Calculated properties

## diamond-cubic germanium, carbon–vacancy pair, at the measured lattice, charge -2, spin 1, about Cs symmetry, nucleus: Ge with 4 Ge at 2.44 to 2.48 Å, 3.55 Å from the atom with the most spin, mean of 2 alike
PBEsol on HSE06 geometries results
remark: the isotropic part lacks core polarization
a<sub>iso</sub>(⁷³Ge): -5.88 MHz
uniaxial part (A∥ − A<sub>iso</sub>)/2 of the Ge-73 hyperfine tensor: -1.06 MHz

## rutile germanium(IV) oxide (P4<sub>2</sub>/mnm), technetium substitutional on germanium, charge -1, spin 1, about D2h symmetry, nucleus: Ge with 6 O at 1.85 to 1.93 Å, 3.42 Å from the atom with the most spin, mean of 4 alike
PBEsol on HSE06 geometries results
remark: rough, as it's sensitive to the k-mesh; the isotropic part lacks core polarization
a<sub>iso</sub>(⁷³Ge): 13.1 MHz
uniaxial part (A∥ − A<sub>iso</sub>)/2 of the Ge-73 hyperfine tensor: -0.06 MHz